Simulation summary

DFT-r2SCAN predicts that BaMnPb (P4/nmm) has a net magnetic moment of 0.00 μB per atom.